Calculated properties

RPBE//rev-vdW-DF2 gives the reaction SiClCH3* → SiCH3* + Cl* on Si-terminated MnP-type RhSi(011) (axes b < a < c) (remark: not checked against measurements) an energy of reaction with all species adsorbed separately of -0.26 eV.
r2SCAN+rVV10//rev-vdW-DF2 predicts that Ru(cyclo[C(CHCH3)CHCHCHCH])(dmpd) adsorbed on Ru(0001) (dmpd: 2,4-dimethylpentadienyl) (remark: the same calculation in rev-vdW-DF2 missed its lab check) has a formation energy relative to Ru(s), CH4(g) and H2(g) of 11.57 eV.
HSE06-D3(BJ)//r2SCAN+rVV10 predicts that the reaction Sb (adatom) + As (top layer) → Sb (top layer) + As (adatom) (incorporation of an adatom) on clean Si(001)-(2×1) capped with a single atomic layer of As (periodic surface cell, 2.36 nm²) (remark: not checked against measurements) has an E_incorp (negative if energetically favourable) of 0.34 eV.
LAK on r2SCAN geometries gives an O atom (neighbours Zn at 2.03 Å (which has 3 O), Zn at 2.03 Å (5 O), Zn at 2.05 Å (4 O), Zn at 2.10 Å (4 O), Zn at 2.23 Å (5 O); 2.54 Å from the defect) at interstitial H (charge -1; as H on metal; nearest metals Zn at 1.6 Å, Zn at 1.7 Å, Zn at 2.4 Å, Zn at 2.6 Å and Zn at 3.1 Å) in amorphous indium-zinc oxide (1:5 In:Zn) (remark: such values missed their lab check; a learned potential made the glass; usually not the lowest form at this charge) a ¹⁷O quadrupole coupling constant (C_Q) of 2.41 MHz and an electric field gradient asymmetry parameter of 0.69.